Computed values

## Ag3 Cd6 Sr1 Zn1 (Amm2, #38), at 4 GPa
r2SCAN+D3(BJ)-ATM results
volume: 21 Å³ per atom

## PdAgF4 (C2/m)
PET-OMat-S (machine-learned potential) results
volume: 15 Å³ per atom